When Mg3GaSn2 [Cmmm] is calculated with r2SCAN, the unscreened Drude plasma frequency ħω_p is 7.25 eV, the minimum unscreened plasma energy over polarizations is 6.79 eV, the lowest volume plasmon energy Ep is 13.01 eV, the quasi-static Q_LSPR (−ε1/ε2) at 633 nm is 0.62, the αs (opaque sample) is 22 % and the visible light transmission (VLT) through a 10 nm film is 11 %.
We ran r2SCAN on Ti2Zn3 [I4/mmm] and found that its unscreened Drude plasma frequency ħω_p is 4.58 eV, its minimum unscreened plasma energy over polarizations is 2.93 eV, its lowest volume plasmon energy Ep is 14.93 eV, its quasi-static Q_LSPR (−ε1/ε2) at 633 nm is 0.05, its αs (opaque sample) is 43 % and its visible light transmission (VLT) through a 10 nm film is 27 %.
We ran r2SCAN on Zr6CO [R32] and found that its unscreened Drude plasma frequency ħω_p is 1.65 eV, its minimum unscreened plasma energy over polarizations is 1.56 eV, its lowest volume plasmon energy Ep is 16.27 eV, its αs (opaque sample) is 45 %, its visible light transmission (VLT) through a 10 nm film is 25 % and its spectral width of the hyperbolic regime is 0.00 eV.
When La3Rh7P2 [Cmmm] is calculated with r2SCAN, the unscreened Drude plasma frequency ħω_p is 3.27 eV, the minimum unscreened plasma energy over polarizations is 2.74 eV, the lowest volume plasmon energy Ep is 11.92 eV, the αs (opaque sample) is 43 %, the visible light transmission (VLT) through a 10 nm film is 21 % and the spectral width of the hyperbolic regime is 0.00 eV.
We ran r2SCAN on Sc2Zn3Ga4 [Cmce] and found that its unscreened Drude plasma frequency ħω_p is 4.02 eV, its minimum unscreened plasma energy over polarizations is 3.52 eV, its lowest volume plasmon energy Ep is 14.13 eV, its quasi-static Q_LSPR (−ε1/ε2) at 633 nm is 0.21, its αs (opaque sample) is 36 % and its visible light transmission (VLT) through a 10 nm film is 18 %.
When Ti2CuSn [P4/mmm] is calculated with r2SCAN, the unscreened Drude plasma frequency ħω_p is 3.27 eV, the minimum unscreened plasma energy over polarizations is 1.79 eV, the lowest volume plasmon energy Ep is 15.52 eV, the αs (opaque sample) is 47 %, the visible light transmission (VLT) through a 10 nm film is 26 % and the spectral width of the hyperbolic regime is 0.00 eV.
We ran r2SCAN on MnCo3 [P4/mmm] and found that its unscreened Drude plasma frequency ħω_p is 5.82 eV, its minimum unscreened plasma energy over polarizations is 5.73 eV, its lowest volume plasmon energy Ep is 15.69 eV, its quasi-static Q_LSPR (−ε1/ε2) at 633 nm is 0.08, its αs (opaque sample) is 37 % and its visible light transmission (VLT) through a 10 nm film is 20 %.
We ran r2SCAN on Mg3Pd5 [Cmmm] and found that its unscreened Drude plasma frequency ħω_p is 5.54 eV, its minimum unscreened plasma energy over polarizations is 5.03 eV, its quasi-static Q_LSPR (−ε1/ε2) at 633 nm is 0.48, its αs (opaque sample) is 35 %, its visible light transmission (VLT) through a 10 nm film is 27 % and its spectral width of the hyperbolic regime is 0.00 eV.
When Sr2Ca5Sn3N2 [Cmmm] is calculated with r2SCAN, the unscreened Drude plasma frequency ħω_p is 1.81 eV, the minimum unscreened plasma energy over polarizations is 0.56 eV, the lowest volume plasmon energy Ep is 7.47 eV, the αs (opaque sample) is 62 %, the visible light transmission (VLT) through a 10 nm film is 39 % and the spectral width of the hyperbolic regime is 0.00 eV.
When TaMnCo4 [F-43m] is calculated with r2SCAN, the unscreened Drude plasma frequency ħω_p is 3.68 eV, the lowest volume plasmon energy Ep is 9.67 eV, the quasi-static Q_LSPR (−ε1/ε2) at 633 nm is 0.09, the αs (opaque sample) is 38 %, the visible light transmission (VLT) through a 10 nm film is 19 % and the average interband ε₂ between 800 and 2500 nm is 56.
When ScCuGa2 [Pnma] is calculated with r2SCAN, the unscreened Drude plasma frequency ħω_p is 2.59 eV, the minimum unscreened plasma energy over polarizations is 2.33 eV, the lowest volume plasmon energy Ep is 14.80 eV, the αs (opaque sample) is 43 %, the visible light transmission (VLT) through a 10 nm film is 14 % and the spectral width of the hyperbolic regime is 0.00 eV.
When La3AuZn2 [P4/mmm] is calculated with r2SCAN, the unscreened Drude plasma frequency ħω_p is 4.11 eV, the minimum unscreened plasma energy over polarizations is 3.53 eV, the lowest volume plasmon energy Ep is 11.73 eV, the quasi-static Q_LSPR (−ε1/ε2) at 633 nm is 0.32, the αs (opaque sample) is 37 % and the visible light transmission (VLT) through a 10 nm film is 24 %.